First-principles data

Formula	Symmetry	System	Theory	Remark	Result
BrClOOs	C2/c	-	DFT (LDA)	-	calculated electronic band gap 0.00 eV
U2Ir2Sn	P4/mbm	-	DFT (LDA)	-	total magnetic moment per atom 0.31 μB per atom
ClO2SbSr(100)	Cmcm	t_film = 11.3 Å	vdW-DF2	-	EA 4.49 eV
YHBrI	-	neutral H vacancy in a sheet, 36-atom cell	r2SCAN+rVV10	doubtful	VBM depth below vacuum 4.27 eV
Al6Ge2Rh(10-10)	P-62m	t_film = 17.5 Å	MS-B86bl	doubtful: it includes the strain energy of another functional's geometry	specific surface energy 0.81 J/m^2
Ga2Mg3O6	R3m	neutral O vacancy (site 3 of 6), supercell of 33 atoms	DFT-r2SCAN	-	average outward displacement of the defect's nearest neighbors -0.166 Å; maximum atomic displacement in the host lattice 0.166 Å
B4Co2FeNi	Pm	Al-for-B substitution (site 3 of 4), 1 of 16 replaced	DFT-r2SCAN	-	density of states within about 0.4 eV of the Fermi energy 0.342 states/eV per atom
Fe4Si3Ti	P4/mmm	Sb-for-Si substitution (site 3 of 3), 1 of 12 replaced	DFT-r2SCAN	-	a 3.968 Å; unit cell dimension c 5.585 Å; average nearest-neighbor distance at the 8-coordinate dopant site 2.462 Å; volumetric strain based on volume per atom 2.835 %
B2Nb4SSn(11-20)	P-6m2	t_film = 8.2 Å	DFT (LDA)	-	density of states within about 0.2 eV of the Fermi energy 0.631 states/eV per atom
As4Co3La2Pt	P-4m2	-	SOGGA	-	density of states within about 0.4 eV of the Fermi energy 0.576 states/eV per atom; spin polarization P close to the Fermi level -9.48 %; maximum atom-resolved spin moment 1.196 μB
Al12CoNi2	C2/m	-	DFT-PBEsol	-	enthalpy of formation -0.19 eV per atom
BeTe2Zn	-	(010)-oriented film, approximately 8 Å in thickness, {11-20}-oriented in the parent hexagonal frame, selenium in place of the outermost tellurium	HISS	-	calculated lowest direct bandgap 3.674 eV
Ge2Ta3	P4/mbm	neutral Ta vacancy (6-fold site), 30-atom supercell, Ge-rich conditions	DFT-HSE06	doubtful: it includes the strain energy of another functional's geometry	ΔEf 0.14 eV
Sc2InSe	P63/mmc	Fe substituting for In, 1 in 8	DFT-r2SCAN	-	a 3.687 Å; unit cell dimension c 15.12 Å; average nearest-neighbor distance at the 6-coordinate dopant site 2.816 Å; volumetric strain based on volume per atom -1.167 %
Ni6TiSiGe3	P-6m2	-	LAK	doubtful: it includes the strain energy of another functional's geometry	enthalpy of formation -0.31 eV per atom
Ca5Mg4Sr	P4/mmm	Na-for-Ca substitution (site 2 of 3), 1 of 20 replaced	DFT-PBEsol	-	energy of substitution 0.42 eV
D03 Fe3Ga	Fm-3m	Hg substituting for Ga, 12.5% Hg	DFT-r2SCAN	-	net spin magnetization integrated over the cell 62.3 μB; maximum atom-resolved spin moment 2.770 μB
Sc4P2SeS	C2/c	-	HSEsol	-	calculated electronic band gap 0.00 eV
Ag2Ca4GaZn(11-20)	R-3m	t_film = 5.1 Å	DFT-r2SCAN	-	average nearest-neighbor distance 2.963 Å; slab thickness between the outermost nuclei 2.923 Å; minimum interatomic distance 2.929 Å
AlAs3In4Sb2(010)	Cm	t_film = 4.4 Å	DFT-PBEsol	-	EA 3.73 eV
Ba2Cu3O2Se2(100)	I4/mmm	t_film = 6.0 Å	DFT-PBEsol	doubtful	density of states within about 0.2 eV of the Fermi energy 0.292 states/eV per atom
Pt3Ni5	R3m	(11-20) surface, 4.0 Å film	DFT-r2SCAN	-	total magnetic moment per atom 0.78 μB per atom
Pd5Se	C2/m	-	DFT-PBEsol	-	softest optical mode frequency at q = 0 (negative if unstable) 39.38 cm^-1
Rb2SSb2Se3	P1	Cs-for-Rb substitution (next to 1 S and 5 Se), 1 of 8 replaced	DFT-HSE06	-	a 6.916 Å; length of lattice vector b 7.046 Å; unit cell dimension c 7.153 Å; average nearest-neighbor distance at the 6-coordinate dopant site 3.621 Å; volumetric strain based on volume per atom 1.613 %
palladium ditelluride (PdTe2)	Pnma	-	rev-vdW-DF2	-	density of states within about 0.4 eV of the Fermi energy 0.455 states/eV per atom
Mg2LaPd	Cmcm	(100) surface, 10.7 Å film	DFT-PBEsol	-	vacuum work function 3.28 eV
Cu2Ni2Ru	R-3m	-	DFT-PBEsol	-	density of states within about 0.2 eV of the Fermi energy 0.880 states/eV per atom; shear modulus (VRH average) 96.88 GPa; E_VRH 253.2 GPa; C11 388.4 GPa; C12 152.5 GPa; C13 129.1 GPa
ZnScAlSnN4	Pm	-	DFT (LDA)	-	conduction-band effective mass 0.20 m0
AlIn4PSb4	Cm	Sn-for-In substitution (site 2 of 4), 1 of 12 replaced	DFT (LDA)	doubtful: it includes the strain energy of another functional's geometry	energy of substitution 0.74 eV
BaCa2CuLa	P4/mmm	-	DFT-HSE06	-	density of states within about 0.4 eV of the Fermi energy 0.878 states/eV per atom
Mo3Se8Ti	Pmm2	As-for-Se substitution (site 3 of 4), 1 of 16 replaced	SevenNet-l3i5 (machine-learned potential)	doubtful: it includes the strain energy of another functional's geometry	energy of substitution 0.90 eV
Co5Pd2(001)	C2/m	t_film = 15.1 Å	DFT-PBEsol	-	total magnetic moment per atom 1.33 μB per atom